Within DFT (r2SCAN), the (101) facet of tetragonal Al1 Nb5 W4 in P4/mmm (film thickness 12.7 Å) is found to have a surface energy of 3.2 J/m². The (110) facet of cubic Al1 Cu1 Nb1 Ni1 in F$\bar{4}$3m (film thickness 6.3 Å) was studied in r2SCAN+rVV10, where its surface energy equals 2.3 J/m². Within r2SCAN+D3(BJ), the (111) facet of cubic At6 Cs2 Po1 in Fm$\bar{3}$m (film thickness 13.8 Å) (remark: doubtful: it includes the strain energy of another functional's geometry) is found to have a surface energy of 0.1 J/m². The (010) facet of monoclinic Pb2 Se1 Sn2 Te3 in C2/m (film thickness 4.4 Å) was studied in HISS (remark: doubtful: it includes the strain energy of another functional's geometry), where its surface energy equals 0.2 J/m². Within MACE-MPA-0 (machine-learned potential), the (0001) facet of hexagonal Mo1 Zn3 in P6$_{3}$/mmc (film thickness 4.4 Å) is found to have a surface energy of 1.2 J/m². The (11$\bar{2}$0) facet of rhombohedral Ba1 F6 Si1 in R$\bar{3}$m (film thickness 14.4 Å) was studied in PET-MAD-S 1.6 (machine-learned potential), where its surface energy equals 0.3 J/m². The (100) facet of tetragonal Na2 Rb1 Se4 Ta1 in I$\bar{4}$2m (film thickness 11.3 Å) was studied in BEEF-vdW (remark: doubtful: it includes the strain energy of another functional's geometry), where its surface energy equals 0.3 J/m². The (11-20) surface of RbLuO2 in P63/mmc (6.8 Å film) was studied in vdW-DF-C09 (remark: doubtful: it includes the strain energy of another functional's geometry), where its surface energy equals 1.2 J/m². The (11$\bar{2}$0) facet of hexagonal Cs1 S2 Sc1 in P6$_{3}$/mmc (film thickness 3.8 Å) was studied in SOGGA (remark: doubtful: it includes the strain energy of another functional's geometry), where its surface energy equals 0.3 J/m². The (10$\bar{1}$1) facet of alpha-quartz GeO$_{2}$ (film thickness 3.4 Å) was studied in hybrid DFT (HSE06), where its surface energy equals 1.3 J/m². Within DFT (r2SCAN), the (11$\bar{2}$0) facet of trigonal K1 Li2 Lu1 Sb2 in P$\bar{3}$m1 (film thickness 9.2 Å) is found to have a surface energy of 0.5 J/m². Within DFT (r2SCAN), the (11-20) surface of Ba6IrPt in R-3 (11.4 Å film) is found to have a surface energy of 0.5 J/m².